DFT results

[PBEsol on r2SCAN geometries] hexagonal niobium nitride (NbN) (space group P-6m2, hexagonal), Cd diffusing by the vacancy mechanism, substitutional on the N site, paired with V_N (remark: not checked against measurements; an upper bound; a structure wasn't relaxed in its final electronic state; activation energies built on it missed their lab check): activation energy for migration within the (001) plane = 2.77 eV, upper limit on the migration energy for diffusion in all three dimensions = 4.28 eV, highest transition-state energy among the impurity hops, referenced to the ground-state impurity–vacancy complex = 1.35 eV
[DFT-r2SCAN] cubic nickel disilicide (NiSi2) (space group Fm-3m, cubic), Rh diffusing by the vacancy mechanism, substitutional on the Ni site, paired with V_Ni (remark: not checked against measurements; an upper bound; activation energies built on it missed their lab check): migration barrier in all three dimensions = 4.21 eV, highest transition-state energy among the impurity hops, referenced to the ground-state impurity–vacancy complex = 3.66 eV
[DFT-r2SCAN] hexagonal tantalum nitride (TaN) (space group P-62m, hexagonal), migration of the Mo interstitial (remark: not checked against measurements; a lower path may be missing): activation energy for migration within the (001) plane = 1.96 eV, upper limit on the migration energy for diffusion in all three dimensions = 2.30 eV
[DFT-r2SCAN] α-titanium, migration of the He interstitial, path: the lowest for long-range travel: diffusion barrier = 0.34 eV
[optB86b-vdW on r2SCAN geometries] hexagonal rhenium (Re) (space group P63/mmc, hexagonal), vanadium diffusing by the vacancy mechanism, substitutional on the Re site, paired with V_Re (remark: not checked against measurements): migration barrier in all three dimensions = 1.53 eV, highest transition-state energy among the impurity hops, referenced to the ground-state impurity–vacancy complex = 0.71 eV, solute–vacancy binding energy (positive = attractive) = 0.12 eV
[RPBE] diffusion of the interstitial H along the Σ7 (321)[-111] symmetric tilt grain boundary in CsCl-type NiAl (remark: not checked against measurements): Em along [-111] = 0.35 eV, Em along [1-45] = 0.71 eV, migration barrier along the easiest direction, referenced to bulk = -0.15 eV, migration barrier in the easiest direction minus the bulk's, plus the segregation energy = -0.62 eV
[DFT-r2SCAN] theta-aluminum oxide, diffusion of O-site C via O vacancies, path: the lowest for long-range travel along one line, charge -2 (remark: not checked against measurements): diffusion barrier = 3.87 eV
[RPBE] diffusion of the pair of substitutional Cl and a vacancy on Si sites along the coincidence interface of C54 TiSi2(001) with Si-terminated 3C-SiC(111), coincidence cell of 3:7 surface cells, in-plane misorientation 10.7°, SiC slab strained by 1.6% and 1%, a axis shortest and c axis longest (remark: the same calculation in r2SCAN missed its lab check; an idealized interface): Em along [110] = 2.62 eV, activation energy for in-plane migration normal to [110] = 2.62 eV, migration barrier along the easiest direction, referenced to bulk = 1.50 eV, migration barrier in the easiest direction minus the bulk's, plus the segregation energy = -1.29 eV
[PBEsol on r2SCAN geometries] cubic tantalum carbide (TaC) (space group Fm-3m, cubic), migration of the Sn interstitial (remark: not checked against measurements): migration barrier in all three dimensions = 4.12 eV, dissolution energy of Sn at the rate-limiting saddle point (reference: bulk tin) = 16.98 eV, E_int − E_min, with E_int for the true interstitial and E_min for the lowest-energy form, on a host site = 2.66 eV, diffusion barrier between interstitial sites, excluding paths that rest on a host atom's site = 1.46 eV
[RPBE on r2SCAN geometries] cubic rhodium aluminide (RhAl) (space group Pm-3m, cubic), Fe diffusing by the vacancy mechanism, substitutional on the Rh site, paired with V_Rh (remark: not checked against measurements; an upper bound; activation energies built on it missed their lab check): migration barrier in all three dimensions = 3.43 eV, highest transition-state energy among the impurity hops, referenced to the ground-state impurity–vacancy complex = 3.24 eV
[DFT-r2SCAN] RuTi (space group Pm-3m), Be migration by the vacancy mechanism, on Ru's site, paired with a vacancy of Ru (remark: not checked against measurements; a structure wasn't relaxed in its final electronic state; an upper bound; activation energies built on it missed their lab check): migration barrier in all three dimensions = 4.16 eV
[DFT-PBEsol] cubic diamond (carbon), diffusion of C-site Se via C vacancies, path: the lowest for long-range travel, charge 0 (remark: depends on the cell's size): diffusion barrier = 8.45 eV
[RPBE on r2SCAN geometries] MoN (space group Pnma), Ga migration by the vacancy mechanism, on Mo's site, paired with a vacancy of Mo, axes b < c < a (remark: not checked against measurements; the perfect host can distort, which makes this less sure; a structure wasn't relaxed in its final electronic state; activation energies built on it missed their lab check): activation energy for migration within the (100) plane = 3.07 eV, upper limit on the migration energy for diffusion in all three dimensions = 3.39 eV, highest transition-state energy among the impurity hops, referenced to the ground-state impurity–vacancy complex = 0.98 eV
[optB86b-vdW on r2SCAN geometries] cubic purple plague (AuAl2) (space group Fm-3m, cubic), Nb diffusing by the vacancy mechanism, substitutional on the Al site, paired with V_Al (remark: not checked against measurements; activation energies built on it missed their lab check): migration barrier in all three dimensions = 1.44 eV, highest transition-state energy among the impurity hops, referenced to the ground-state impurity–vacancy complex = 1.44 eV
[PBEsol on r2SCAN geometries] PtAl2 (space group Fm-3m), Ti migration by the vacancy mechanism, on Al's site, paired with a vacancy of Al (remark: not checked against measurements; activation energies built on it missed their lab check): migration barrier in all three dimensions = 1.10 eV, highest transition-state energy among the impurity hops, referenced to the ground-state impurity–vacancy complex = 0.98 eV
[DFT-r2SCAN] hexagonal zirconium diboride (ZrB2) (space group P6/mmm, hexagonal), In diffusing by the vacancy mechanism, substitutional on the Zr site, paired with V_Zr (remark: not checked against measurements; activation energies built on it missed their lab check): activation energy for migration within the (001) plane = 5.19 eV, upper limit on the migration energy for diffusion in all three dimensions = 8.51 eV, highest transition-state energy among the impurity hops, referenced to the ground-state impurity–vacancy complex = 0.81 eV
[RPBE] diffusion of the pair of substitutional Cl and a vacancy on Ru sites in bulk RuAl (remark: the same calculation in r2SCAN missed its lab check): migration barrier Em = 2.15 eV
[DFT-r2SCAN] trigonal Ni2Al3 (space group P-3m1, trigonal), Ge diffusing by the vacancy mechanism, from substitutional Ge on the Ni sublattice plus an Ni vacancy, the most stable pair having Ge on an Al site (remark: not checked against measurements; an upper bound; activation energies built on it missed their lab check): activation energy for migration within the (001) plane = 2.94 eV, upper limit on the migration energy for diffusion in all three dimensions = 3.14 eV, highest transition-state energy among the impurity hops, referenced to the ground-state impurity–vacancy complex = 1.88 eV
[PBEsol on r2SCAN geometries] hexagonal tantalum diboride (TaB2) (space group P6/mmm, hexagonal), Zr diffusing by the vacancy mechanism, substitutional on the Ta site, paired with V_Ta (remark: not checked against measurements; activation energies built on it missed their lab check): activation energy for migration within the (001) plane = 6.53 eV, upper limit on the migration energy for diffusion in all three dimensions = 9.59 eV, highest transition-state energy among the impurity hops, referenced to the ground-state impurity–vacancy complex = 6.53 eV
[RPBE] diffusion of the pair of substitutional Mg and a vacancy on Al sites along the (112)[1-10] symmetric tilt grain boundary in θ-CuAl2 (remark: not checked against measurements; the defect's lowest form includes an antisite, and might come apart; a lower path may exist): Em along [1-10] = 1.21 eV, Em along [11-1] = 1.21 eV, migration barrier along the easiest direction, referenced to bulk = 0.26 eV, migration barrier in the easiest direction minus the bulk's, plus the segregation energy = -0.51 eV
[RPBE on r2SCAN geometries] orthorhombic zirconium disilicide (ZrSi2) (space group Cmcm, orthorhombic), Mg diffusing by the vacancy mechanism, on Si's site, paired with a Si vacancy, axes c < a < b (remark: not checked against measurements; activation energies built on it missed their lab check): Em along [001] = 1.03 eV, upper bound on Em for in-plane migration in (010) = 1.06 eV, upper limit on the migration energy for diffusion in all three dimensions = 2.02 eV, highest transition-state energy among the impurity hops, referenced to the ground-state impurity–vacancy complex = 0.35 eV
[optB86b-vdW on r2SCAN geometries] orthorhombic titanium disilicide (TiSi2) (space group Cmcm, orthorhombic), La diffusing by the vacancy mechanism, Si-site substitution plus Si vacancy, a < c < b cell convention (remark: not checked against measurements; activation energies built on it missed their lab check): Em along [100] = 2.41 eV, upper bound on Em for in-plane migration in (010) = 2.50 eV, upper limit on the migration energy for diffusion in all three dimensions = 3.77 eV, highest transition-state energy among the impurity hops, referenced to the ground-state impurity–vacancy complex = 2.41 eV
[DFT-PBEsol] diffusion of the Si self-interstitial along the coincidence interface of B20 CoSi(001) with Ti(0001), commensurate 6:15 supercell, rotated 0°, with Ti strained 3.4%/-0.5% (remark: the same calculation in r2SCAN missed its lab check; an idealized interface; metastable, as the host can rebuild around the defect; not relaxed in its magnetic state; may depend on the cell's width; the interface was relaxed in a higher electronic state): Em along [100] = 2.27 eV
[DFT-r2SCAN] cubic hafnium nitride (HfN) (space group Fm-3m, cubic), In diffusing by the vacancy mechanism, substitutional on the Hf site, paired with V_Hf (remark: not checked against measurements; activation energies built on it missed their lab check): migration barrier in all three dimensions = 4.66 eV, highest transition-state energy among the impurity hops, referenced to the ground-state impurity–vacancy complex = 1.76 eV
[DFT-r2SCAN] Pd2Si (space group P-62m), Ag migration by the interstitial mechanism (remark: not checked against measurements; the whole cell distorts, so it may depend on the cell's size): activation energy for migration within the (001) plane = 3.32 eV, upper limit on the migration energy for diffusion in all three dimensions = 3.41 eV, dissolution energy of Ag at the rate-limiting saddle point (reference: bulk silver) = 4.20 eV
[DFT-r2SCAN] hexagonal Ti2AlC (space group P63/mmc, hexagonal), Bi diffusing by the vacancy mechanism, substitutional on the Al site, paired with V_Al (remark: not checked against measurements; activation energies built on it missed their lab check): activation energy for migration within the (001) plane = 0.91 eV, highest transition-state energy among the impurity hops, referenced to the ground-state impurity–vacancy complex = 0.74 eV
[DFT-PBEsol] diffusion of the pair of substitutional Sb and a vacancy on Si sites along the coherent interface of C54 TiSi2(001) with O-terminated α-quartz SiO2(0001), matched at 1:1 surface cells, rotated by 0.1°, SiO2 strained by -2.9% and -3.4%, with a the shortest axis and c the longest (remark: the same calculation in r2SCAN missed its lab check; an idealized interface): Em along [110] = 2.47 eV, activation energy for in-plane migration normal to [110] = 2.47 eV, migration barrier along the easiest direction, referenced to bulk = 1.46 eV, migration barrier in the easiest direction minus the bulk's, plus the segregation energy = -1.55 eV
[DFT-r2SCAN] hexagonal niobium disilicide (NbSi2) (space group P6222, hexagonal), migration of the Li interstitial (remark: not checked against measurements): Em along [100] = 1.12 eV, migration barrier in all three dimensions = 1.48 eV, dissolution energy of Li at the rate-limiting saddle point (reference: bulk lithium) = 3.50 eV
[RPBE] diffusion of the interstitial N along the coincidence interface of Al-terminated θ-CuAl2(001) with O-terminated α-quartz SiO2(0001), 3:5 lattice match, 15° rotation, strains of 3.5% and -0.4% in SiO2 (remark: the same calculation in r2SCAN missed its lab check; an idealized interface; some host atoms leave their sites in the lowest form): Em along [010] = 1.97 eV, Em along [-100] = 1.97 eV, migration barrier along the easiest direction, referenced to bulk = 0.47 eV, migration barrier in the easiest direction minus the bulk's, plus the segregation energy = -0.79 eV
[DFT-PBEsol] the La adatom on Si-terminated ThSi2-type LaSi2(101), top atoms shifted to the lowest form found in the cut's own cell (remark: the same calculation in r2SCAN missed its lab check on pure metals' adatoms; its lowest form is La on Si's site plus Si adatom; a lower path may exist; this form of the face wouldn't be stable in equilibrium): migration barrier parallel to [010] = 0.93 eV, Q∥ (E_f + Em) for diffusion parallel to [010], stoichiometric crystal at 300 °C = 2.48 eV, energy difference ΔE (saddle point minus unreconstructed defect) for the [010] migration path = 0.61 eV, hopping barrier across [010] = 1.05 eV, diffusion activation energy Q = E_f + Em across [010], stoichiometric crystal at 300 °C = 2.61 eV, barrier height for diffusion across [010] (lowest metastable state on the path taken as zero) = 0.73 eV
[RPBE on r2SCAN geometries] cubic ScAl (space group Pm-3m, cubic), Co diffusing by the vacancy mechanism, substitutional on the Al site, paired with V_Al (remark: not checked against measurements; the whole cell distorts, so it may depend on the cell's size; an upper bound; activation energies built on it missed their lab check): migration barrier in all three dimensions = 2.31 eV, highest transition-state energy among the impurity hops, referenced to the ground-state impurity–vacancy complex = 2.06 eV
[PBEsol on r2SCAN geometries] tetragonal Ti2CN (space group I41/amd, tetragonal), Ge diffusing by the vacancy mechanism, ordered compound, not a random alloy, X_Ti–V_Ti pair (X = migrating atom) (remark: not checked against measurements; activation energies built on it missed their lab check): migration barrier in all three dimensions = 4.10 eV, highest transition-state energy among the impurity hops, referenced to the ground-state impurity–vacancy complex = 1.80 eV